Formula & Space group & Theory & Remark & Result \\
\hline
MnCl2 & #2 & PBE & - & calculated least direct gap 2.09 eV \\
Ge3B4O8S4 & #1 & PBE & - & calculated least direct gap 2.98 eV \\
Na2Be2O3 & #199 & HSE06 & - & calculated least direct gap 4.85 eV; density 2.19 g/cm³; energy above competing phases 66 meV/atom \\
Sr2HoNbO6 & I4/m & HSE06 & 4f levels left out & calculated least direct gap 5.00 eV \\